Simulation summary

- ScBi2SbTe6 (Pm), two-dimensional structure, 1 layer: PET-OMAD-S+D3(BJ) (machine-learned potential) cleavage energy Ecl 0.70 J/m^2
- CrRh4 (I4/m): DFT-PBEsol vt (polycrystal) 3.699 km/s, ΘD (elastic) 517.4 K
- Nb8Sn(100) (I4/mmm), 9.8 Å film: MS-B86bl (remark: doubtful: it includes the strain energy of another functional's geometry) γ_surf 2.61 J/m^2
- Sc5FeZn4 (P4/mmm), (110) surface, 9.1 Å film: DFT-PBEsol N(E) within ~0.2 eV of EF 1.070 states/eV per atom, spin polarization near EF -17.68 %, largest local magnetic moment (spin contribution) 1.337 μB
- LN-type zinc metastannate, substitutional silver on the zinc site (Ag_{Zn}), 1 in 8: DFT (r2SCAN) cell parameter a 5.309 angstrom, cell length c 14.08 angstrom, average of the 3 shortest interatomic distances from the doping site 2.184 angstrom, volumetric strain based on volume per atom 1.386 %
- Hf4IrZn3 (Pmmm), neutral Hf vacancy (next to 6 Hf, 4 Ir and 4 Zn), 32-atom cell, from the pure elements: hybrid DFT (HSE06) (remark: doubtful: it includes the strain energy of another functional's geometry) formation enthalpy 1.25 eV
- TaMo(100) (P4/nmm), 8.0 Å film: HSE12s N(E) within ~0.2 eV of EF 0.681 states/eV per atom
- CaCu2O3 (Pmmn), substitutional chromium on the calcium site (Cr_{Ca}), 1 in 8: DFT (r2SCAN) cell parameter a 4.114 angstrom, lattice constant b 9.815 angstrom, cell length c 3.509 angstrom, average of the 6 shortest interatomic distances from the doping site 2.027 angstrom, volumetric strain based on volume per atom -2.886 %
- CdSnAsSb(11-20) (R3m), 8.9 Å film: r²SCAN+SOC IP 4.93 eV
- Ba2MgH6 (P-3m1): r²SCAN+D3(BJ) onset energy of strong light absorption (abs. coeff. 10/μm) 4.180 eV, reflectance at 589 nm 14.16 %, n(589 nm) 2.207, 589 nm extinction coefficient 0.000, n(193 nm) 1.950, 193 nm extinction coefficient 1.467
- TiCoNiAl5 (I4mm): r²SCAN+rVV10 N(E) within ~0.4 eV of EF 0.391 states/eV per atom, TiNi2Al5–TiCo2Al5 mixing energy (I4/mmm endmembers as reference) 2.324 meV atom⁻¹
- Nb2Ir2GaBi (Fdd2), substitutional iron on the iridium site (Fe_{Ir}), 1 in 8: DFT-PBEsol (remark: doubtful) net spin magnetization integrated over the cell 0.497 μB, largest local magnetic moment (spin contribution) 0.343 μB